Calculated properties

Calculations on the vacancy–H complex (V_Hf–H_i) in monoclinic HfO2 (total spin moment of 0 μB in the +1 charge state and 1 μB in the 0 charge state, with a metastable structure in the +1 charge state) with HISS (remark: may be a broken-symmetry spin state; the host itself traps this carrier about as well; this method missed its lab check) yield a (0/1+) level relative to the valence band maximum of 0.68 eV and a (0/1+) level's depth below the conduction band minimum of 5.90 eV. Calculations on Y on Zr's site next to interstitial H in HfZrO4 (Pc) (an ordered alloy, in its lowest form at each charge) with DD-r²SCAN (remark: not checked against measurements) yield a (2-/0) level relative to the valence band maximum of 4.41 eV, a shift per unit pressure of the (0/-2) defect level measured from the valence band edge, E_T − E_V of 6 meV/GPa and a pressure coefficient of the depth of the (0/-2) charge transition level below the conduction band edge of 8 meV/GPa. Calculations on a-In-Ga-O (In:Ga = 1:2) containing an O_i defect (site hosting a peroxide anion at net defect charge 0, cation–O distances 1.95 Å (Ga) and 2.18 Å (In) for one atom, 2.14 and 2.15 Å (both In) for the other) with hybrid DFT (HSE06) (remark: a learned potential made the glass; not checked against measurements, and a related check on crystals missed; a single hole may be bound too weakly; one site in one model; includes a lasting rearrangement of the glass) yield a (2-/1-) level relative to the valence band maximum of 1.25 eV. With hybrid DFT (HSE06), we obtain for Se-site Sb in free-standing 1T-SnSe2 single layer (remark: the defect holds the carrier little better than the perfect sheet does; the same atoms are lower as another defect; such values missed their lab check) a (1+/2+) level relative to the valence band maximum of -0.32 eV, a (1+/2+) level's depth below the conduction band minimum of 1.85 eV and a vacuum-referenced (+2/+1) charge transition level of -6.90 eV. Calculations on the S–vacancy complex (SAs–VGa) in GaAs (ground-state configuration in each charge state) with DD-r²SCAN (remark: the spin is unsure) yield a (1-/0) level relative to the valence band maximum of 0.28 eV, a shift per unit pressure of the (0/-1) defect level measured from the valence band edge, E_T − E_V of -7 meV/GPa and a pressure coefficient of the depth of the (0/-1) charge transition level below the conduction band edge of 121 meV/GPa. Calculations on Al on In's site next to Mo on In's site in bixbyite In2O3 (Ia-3) (in its lowest form at each charge) with DFT (r2SCAN) (remark: one charge would lose its carrier to a band; not checked against measurements) yield a (1+/2+) level relative to the valence band maximum of 1.79 eV, a shift per unit pressure of the (+2/+1) defect level measured from the valence band edge, E_T − E_V of -22 meV/GPa and a pressure coefficient of the depth of the (+2/+1) charge transition level below the conduction band edge of 56 meV/GPa. Calculations on Ni on In's site in zinc-blende InP (F-43m) (net spin 3 μB at charge 0 and 2 μB at charge -1) with hybrid DFT (HSE06) yield a (1-/0) level relative to the valence band maximum of 0.19 eV and a (1-/0) level's depth below the conduction band minimum of 1.16 eV. As measured, InP (F-43m) has a defect level above the valence band of 0.48 eV (for Ni, first acceptor, isolated substitutional, DLTS) and a defect level above the valence band of 0.48 eV (for Ni, first acceptor, substitutional, DLTS). With DD-PBE0 on r²SCAN geometries, we obtain for an excess Ga atom in non-crystalline Al3O3N (average of the lowest-energy sites of the cells) (remark: not checked against measurements; a learned potential made the glass; charge or spin leaves the guest in some cells; an electronic state is unsure) a (0/1+) level relative to the valence band maximum of 5.01 eV. Calculations on vanadium substituting for Sr in cubic SrTiO3 (Pm-3m) with G0W0 from r²SCAN + r²SCAN relaxation energies (remark: less sure for a partly filled d or f shell; a charge may not be stable; the host's gap is unsure; not converged with the cell's size; not checked against measurements) yield a (2+/3+) level relative to the valence band maximum of 1.53 eV. With hybrid DFT (HSE06), we obtain for a-In-Ga-O (In:Ga = 1:5) containing an O_i defect (at a site where it rests at charge 0 as a peroxide ion, with O bonded to Ga at 1.86 Å, Ga at 2.35 Å, and O bonded to Ga at 2.04 Å, Ga at 2.19 Å, In at 2.32 Å) (remark: a learned potential made the glass; not checked against measurements, and a related check on crystals missed; one site in one model; includes a lasting rearrangement of the glass) a (2-/0) level relative to the valence band maximum of 1.90 eV. With HISS, we obtain for Ga substituting for Zr (GaZr) in monoclinic ZrO2 (total magnetic moment 1 μB for q = 0 and 0 μB for q = -1) (remark: the same atoms are lower as another defect; this method missed its lab check) a (1-/0) level relative to the valence band maximum of 1.41 eV and a (1-/0) level's depth below the conduction band minimum of 4.73 eV. With HISS, we obtain for Au substituting for Si (AuSi) in 3C-SiC (F-43m) (total magnetic moment 2 μB for q = +1 and 3 μB for q = 0) (remark: this method missed its lab check) a (0/1+) level relative to the valence band maximum of 0.68 eV and a (0/1+) level's depth below the conduction band minimum of 2.07 eV. Calculations on the Mg–O complex (MgGa–OP) in GaP (ground-state configuration in each charge state) with DFT (r2SCAN) (remark: not checked against measurements) yield a (1-/0) level relative to the valence band maximum of 1.34 eV, a shift per unit pressure of the (0/-1) defect level measured from the valence band edge, E_T − E_V of 32 meV/GPa and a pressure coefficient of the depth of the (0/-1) charge transition level below the conduction band edge of -52 meV/GPa. With r²SCAN+rVV10 with HSE06 band edges, we obtain for interstitial F in Bi3SbTe6 (R-3m) (an ordered alloy) (remark: a lower state may be missing; spin-orbit coupling matters here, and is left out; a charge may not be stable; this method missed its lab check) a (1-/1+) level relative to the valence band maximum of 0.05 eV and a (1-/1+) level's depth below the conduction band minimum of 0.65 eV. With DFT (r2SCAN), we obtain for the Pt–F complex (Pt_Si–F_i) in Si (total spin moment of 0 μB in the +1 charge state and 1 μB in the 0 charge state, with a metastable structure in the 0 charge state) (remark: it has rearranged away from the named sites; this method missed its lab check) a (0/1+) level relative to the valence band maximum of 0.62 eV and a (0/1+) level's depth below the conduction band minimum of 0.15 eV. Calculations on the In–Ga complex (In_Ga–Ga_i) in β-Ga2O3 (C2/m) (ground-state configuration in each charge state) with DFT (r2SCAN) (remark: not checked against measurements) yield a (1+/3+) level relative to the valence band maximum of 2.65 eV, a shift per unit pressure of the (+3/+1) defect level measured from the valence band edge, E_T − E_V of 31 meV/GPa and a pressure coefficient of the depth of the (+3/+1) charge transition level below the conduction band edge of 14 meV/GPa. Calculations on Au substituting for Mg (AuMg) in MgO (total magnetic moment 2 μB for q = +1 and 1 μB for q = 0) with HISS (remark: the spin is unsure; this method missed its lab check) yield a (0/1+) level relative to the valence band maximum of 2.94 eV and a (0/1+) level's depth below the conduction band minimum of 4.87 eV. Calculations on Pd on C's site in C (Fd-3m) (net spin 0 μB at charge +2 and 1 μB at charge +1) with DFT (r2SCAN) (remark: this method missed its lab check) yield a (1+/2+) level relative to the valence band maximum of 0.64 eV and a (1+/2+) level's depth below the conduction band minimum of 3.72 eV. Calculations on amorphous BN (sp²-bonded) containing one interstitial Sb atom (average of the lowest-energy sites of the cells) with DFT (r2SCAN) (remark: not checked against measurements; the glass is a bond-switching model; the guest binds to a flaw of the glass in some cells; an electronic state is unsure) yield a (1-/0) level relative to the valence band maximum of 1.57 eV. Calculations on Ca substituting for Al (CaAl) in Al8SbAs7 (F-43m) (ordered alloy, 16e Wyckoff site, 4-fold As coordination, average bond length 2.48 Å) with r²SCAN with HSE06 band edges + a hydrogenic model with r²SCAN's band mass (remark: this method missed its lab check) yield a (1-/0) level relative to the valence band maximum of 0.08 eV and a (1-/0) level's depth below the conduction band minimum of 1.57 eV. With DD-RSH-CAM, we obtain for Se on O's site in wurtzite BeO (P63mc) (remark: the carriers may be the host's own; the host's gap may be too wide) a (2-/0) level relative to the valence band maximum of 10.21 eV and a (2-/0) level's depth below the conduction band minimum of 1.45 eV. With hybrid DFT (HSE06), we obtain for the Al–B complex (AlSi–BSi) in hafnon (HfSiO4) (ground-state configuration in each charge state) (remark: the pair may not be bound; not checked against measurements) a (2-/1-) level relative to the valence band maximum of 1.46 eV, a shift per unit pressure of the (-1/-2) defect level measured from the valence band edge, E_T − E_V of 0 meV/GPa and a pressure coefficient of the depth of the (-1/-2) charge transition level below the conduction band edge of 25 meV/GPa. Calculations on Ca substituting for Mo (CaMo) in hexagonal MoTe2 with r²SCAN+rVV10 with HSE06 band edges yield a (1-/0) level relative to the valence band maximum of 0.18 eV, a (1-/0) level's depth below the conduction band minimum of 1.00 eV, a (2-/1-) level relative to the valence band maximum of 0.86 eV and a (2-/1-) level's depth below the conduction band minimum of 0.33 eV. With HISS, we obtain for the Ge–Mn complex (GeGa–MnGa) in GaN (total magnetic moment 4 μB for q = +1 and 5 μB for q = 0) (remark: this method missed its lab check) a (0/1+) level relative to the valence band maximum of 1.27 eV and a (0/1+) level's depth below the conduction band minimum of 2.79 eV. Calculations on Pd substituting for Zn (PdZn) in ZnTe with DD-RSH-CAM (remark: spin-orbit coupling matters here, and is left out; less sure for a partly filled d or f shell) yield a (0/1+) level relative to the valence band maximum of 0.16 eV, a (0/1+) level's depth below the conduction band minimum of 2.65 eV, a (1-/0) level relative to the valence band maximum of 0.92 eV, a (1-/0) level's depth below the conduction band minimum of 1.89 eV, a (2-/1-) level relative to the valence band maximum of 1.92 eV and a (2-/1-) level's depth below the conduction band minimum of 0.89 eV. Calculations on Sr substituting for La (SrLa) in rhombohedral LaAlO3 (R-3c) (total magnetic moment 2 μB for q = +1 and 1 μB for q = 0) with hybrid DFT (HSE06) yield a (0/1+) level relative to the valence band maximum of 0.12 eV and a (0/1+) level's depth below the conduction band minimum of 5.35 eV. With DD-RSH-CAM, we obtain for As substituting for Te (AsTe) in CdTe (remark: spin-orbit coupling matters here, and is left out; not converged with the cell's size; a lower state may be missing; this method missed its lab check) a (1-/0) level relative to the valence band maximum of 0.42 eV and a (1-/0) level's depth below the conduction band minimum of 1.54 eV. Experimentally, CdTe (F-43m) has a defect level above the valence band of 92 meV (for As, acceptor, Te site, photoluminescence). With hybrid DFT (HSE06), we obtain for Al substituting for Ti (AlTi) in anatase TiO2 (I41/amd) (total magnetic moment 1 μB for q = 0 and 0 μB for q = -1) (remark: the same atoms are lower as another defect; the host itself traps this carrier about as well) a (1-/0) level relative to the valence band maximum of 0.77 eV and a (1-/0) level's depth below the conduction band minimum of 2.90 eV. Calculations on Li on Al's site in YAl3N4 (Cm) (an ordered alloy, on the 2a site with 4 N neighbours at a mean 1.95 Å) with hybrid DFT (HSE06) (remark: the host's gap may be too narrow) yield a (2-/0) level relative to the valence band maximum of 1.66 eV and a (2-/0) level's depth below the conduction band minimum of 2.07 eV. Calculations on Al on Ge's site next to Ga on Ge's site in rutile GeO2 (P42/mnm) (in its lowest form at each charge) with DD-r²SCAN (remark: not checked against measurements) yield a (1-/0) level relative to the valence band maximum of 0.88 eV, a shift per unit pressure of the (0/-1) defect level measured from the valence band edge, E_T − E_V of -6 meV/GPa and a pressure coefficient of the depth of the (0/-1) charge transition level below the conduction band edge of 58 meV/GPa. Calculations on P on Al's site in Al4Sb3As (P-43m) (an ordered alloy) with G0W0 from r²SCAN + r²SCAN+rVV10 relaxation energies (remark: spin-orbit coupling matters here, and is left out; not converged with the cell's size; not checked against measurements) yield a (0/1+) level relative to the valence band maximum of 0.75 eV. With G0W0 from r²SCAN + r²SCAN relaxation energies, we obtain for the Pt interstitial (Pt_i) in Al7BN8 (Cm) (alloy with an ordered atomic arrangement) (remark: a lower state may be missing; spin-orbit coupling matters here, and is left out; less sure for a partly filled d or f shell; an unsure finite-size correction; the host's gap may be too narrow; not converged with the cell's size; not checked against measurements) a (2+/4+) level relative to the valence band maximum of 0.55 eV.